Computed values

1. alpha-aluminium oxide (R-3c, No. 167), Sn-for-Al substitution, defects of charge +1 at 1 × 10²⁰ cm⁻³, no scattering by free electrons or holes: r²SCAN + T-matrix and Boltzmann transport (remark: this method missed its lab check on dopants that give free carriers) mean phonon-defect scattering rate from the mass change alone (2 THz) 1.1 ns⁻¹, mean phonon-defect scattering rate from the mass change alone (3 THz) 9.9 ns⁻¹, mean phonon-defect scattering rate from the mass change alone (4 THz) 90 ns⁻¹, mean phonon-defect scattering rate from the mass change alone (6 THz) 160 ns⁻¹, mean phonon-defect scattering rate from the mass change alone (8 THz) 78 ns⁻¹, mean phonon-defect scattering rate from the mass change alone (12 THz) 43 ns⁻¹
2. wurtzite InN (P63mc), Zn on In's site, charge -1, no free-carrier scattering, 1e20 defects/cm³: HSE06 (partly with r²SCAN force constants) + T-matrix and Boltzmann transport (remark: the same calculation in r2SCAN missed its lab check on dopants that give free carriers) mean phonon-defect scattering rate from the mass change alone (0.5 THz) 0.0033 ns⁻¹, mean phonon-defect scattering rate from the mass change alone (1 THz) 0.052 ns⁻¹, mean phonon-defect scattering rate from the mass change alone (1.5 THz) 0.26 ns⁻¹, mean phonon-defect scattering rate from the mass change alone (2 THz) 0.86 ns⁻¹, mean phonon-defect scattering rate from the mass change alone (3 THz) 9.1 ns⁻¹, mean phonon-defect scattering rate from the mass change alone (4 THz) 23 ns⁻¹
3. gallium(III) arsenide (GaAs), Na-for-Ga substitution, defects of charge -2 at 1 × 10²⁰ cm⁻³, no scattering by free electrons or holes: HSE06 (partly with r²SCAN force constants) + T-matrix and Boltzmann transport (remark: the same calculation in r2SCAN missed its lab check on dopants that give free carriers) mean phonon-defect scattering rate from the mass change alone (0.5 THz) 0.0046 ns⁻¹, mean phonon-defect scattering rate from the mass change alone (1 THz) 0.081 ns⁻¹, mean phonon-defect scattering rate from the mass change alone (1.5 THz) 0.52 ns⁻¹, mean phonon-defect scattering rate from the mass change alone (2 THz) 3.0 ns⁻¹, mean phonon-defect scattering rate from the mass change alone (3 THz) 25 ns⁻¹, mean phonon-defect scattering rate from the mass change alone (4 THz) 6.1 ns⁻¹
4. 4H-carborundum (P6_3mc, No. 186), Zr-for-C substitution, 4H crystal with 1E20 cm-3 defects of charge +1 and spin 2S = 1, Zr sitting off the k-type C lattice site, carrier-phonon scattering omitted: PBEsol (partly with r²SCAN force constants) + T-matrix and Boltzmann transport (remark: the same calculation in r2SCAN missed its lab check on dopants that give free carriers; leaves out scattering by the defect's spin or reorientation; from a small supercell, whose images affect the defect strongly) mean phonon-defect scattering rate from the mass change alone (2 THz) 0.81 ns⁻¹, mean phonon-defect scattering rate from the mass change alone (3 THz) 5.9 ns⁻¹, mean phonon-defect scattering rate from the mass change alone (4 THz) 35 ns⁻¹, mean phonon-defect scattering rate from the mass change alone (6 THz) 310 ns⁻¹, mean phonon-defect scattering rate from the mass change alone (8 THz) 78 ns⁻¹, mean phonon-defect scattering rate from the mass change alone (12 THz) 72 ns⁻¹
5. C (Fd-3m), F on C's site, neutral, 1 unpaired electron, 1e20 defects/cm³: PBEsol (partly with r²SCAN force constants) + T-matrix and Boltzmann transport (remark: the same calculation in r2SCAN missed its lab check; leaves out scattering by the defect's spin or reorientation; from a small supercell, whose images affect the defect strongly) mean phonon-defect scattering rate from the mass change alone (4 THz) 0.016 ns⁻¹, mean phonon-defect scattering rate from the mass change alone (6 THz) 0.088 ns⁻¹, mean phonon-defect scattering rate from the mass change alone (8 THz) 0.32 ns⁻¹, mean phonon-defect scattering rate from the mass change alone (12 THz) 2.6 ns⁻¹, mean phonon-defect scattering rate from the mass change alone (16 THz) 17 ns⁻¹, mean phonon-defect scattering rate from the mass change alone (24 THz) 24 ns⁻¹
6. rutile stannic oxide (P4_2/mnm, No. 136), Ni-for-Sn substitution, N_defect = 1E+20 cm-3, zero defect charge: HSE06 (partly with r²SCAN force constants) + T-matrix and Boltzmann transport (remark: the same calculation in r2SCAN missed its lab check) mean phonon-defect scattering rate from the mass change alone (1.5 THz) 0.19 ns⁻¹, mean phonon-defect scattering rate from the mass change alone (2 THz) 0.65 ns⁻¹, mean phonon-defect scattering rate from the mass change alone (3 THz) 4.1 ns⁻¹, mean phonon-defect scattering rate from the mass change alone (4 THz) 20 ns⁻¹, mean phonon-defect scattering rate from the mass change alone (6 THz) 40 ns⁻¹, mean phonon-defect scattering rate from the mass change alone (8 THz) 29 ns⁻¹
7. zinc(II) oxide (ZnO), F-for-O substitution, defects of charge +1 at 1 × 10²⁰ cm⁻³, no scattering by free electrons or holes: r²SCAN + T-matrix and Boltzmann transport (remark: this method missed its lab check on dopants that give free carriers; the longest shear waves are probably too slow) mean phonon-defect scattering rate from the mass change alone (0.5 THz) 2.5e-05 ns⁻¹, mean phonon-defect scattering rate from the mass change alone (1 THz) 0.00036 ns⁻¹
8. zinc-blende GeSi (F-43m), Ta on Ge's site, ordered model, charge -1, 2 unpaired electrons, no free-carrier scattering, 1e20 defects/cm³: HSE06 (partly with r²SCAN force constants) + T-matrix and Boltzmann transport (remark: the same calculation in r2SCAN missed its lab check on dopants that give free carriers; leaves out scattering by the defect's spin or reorientation; from a small supercell, whose images affect the defect strongly; the real, disordered material conducts heat much less well) mean phonon-defect scattering rate from the mass change alone (0.5 THz) 0.022 ns⁻¹, mean phonon-defect scattering rate from the mass change alone (1 THz) 0.46 ns⁻¹, mean phonon-defect scattering rate from the mass change alone (1.5 THz) 4.0 ns⁻¹, mean phonon-defect scattering rate from the mass change alone (2 THz) 45 ns⁻¹, mean phonon-defect scattering rate from the mass change alone (3 THz) 57 ns⁻¹, mean phonon-defect scattering rate from the mass change alone (4 THz) 35 ns⁻¹
9. indium(III) phosphide (InP), C-for-P substitution, defects of charge -1 at 1 × 10²⁰ cm⁻³, no scattering by free electrons or holes: PBEsol (partly with r²SCAN force constants) + T-matrix and Boltzmann transport (remark: the same calculation in r2SCAN missed its lab check on dopants that give free carriers) mean phonon-defect scattering rate from the mass change alone (0.5 THz) 0.0016 ns⁻¹, mean phonon-defect scattering rate from the mass change alone (1 THz) 0.033 ns⁻¹, mean phonon-defect scattering rate from the mass change alone (1.5 THz) 0.33 ns⁻¹, mean phonon-defect scattering rate from the mass change alone (2 THz) 1.3 ns⁻¹, mean phonon-defect scattering rate from the mass change alone (3 THz) 0.19 ns⁻¹
10. cubic boron nitride, Ru-for-B substitution, defects of charge +1 at 1 × 10²⁰ cm⁻³, no scattering by free electrons or holes: r²SCAN + T-matrix and Boltzmann transport (remark: this method missed its lab check on dopants that give free carriers) mean phonon-defect scattering rate from the mass change alone (3 THz) 1.7 ns⁻¹, mean phonon-defect scattering rate from the mass change alone (4 THz) 7.8 ns⁻¹, mean phonon-defect scattering rate from the mass change alone (6 THz) 210 ns⁻¹, mean phonon-defect scattering rate from the mass change alone (8 THz) 450 ns⁻¹, mean phonon-defect scattering rate from the mass change alone (12 THz) 74 ns⁻¹, mean phonon-defect scattering rate from the mass change alone (16 THz) 59 ns⁻¹
11. zinc-blende BP (F-43m), As on B's site, charge +2, no free-carrier scattering, 1e20 defects/cm³: PBEsol (partly with r²SCAN force constants) + T-matrix and Boltzmann transport (remark: the same calculation in r2SCAN missed its lab check on dopants that give free carriers; from a small supercell, whose images affect the defect strongly) mean phonon-defect scattering rate from the mass change alone (1.5 THz) 0.18 ns⁻¹, mean phonon-defect scattering rate from the mass change alone (2 THz) 0.66 ns⁻¹, mean phonon-defect scattering rate from the mass change alone (3 THz) 5.1 ns⁻¹, mean phonon-defect scattering rate from the mass change alone (4 THz) 35 ns⁻¹, mean phonon-defect scattering rate from the mass change alone (6 THz) 180 ns⁻¹, mean phonon-defect scattering rate from the mass change alone (8 THz) 74 ns⁻¹
12. beta-gallia, Hf-for-Ga substitution, Ga_oct site, charge state +1, n_def = 1 × 10²⁰ cm⁻³, scattering by free carriers not included: r²SCAN + T-matrix and Boltzmann transport (remark: this method missed its lab check on dopants that give free carriers; the longest shear waves are probably too slow) mean phonon-defect scattering rate from the mass change alone (1 THz) 0.23 ns⁻¹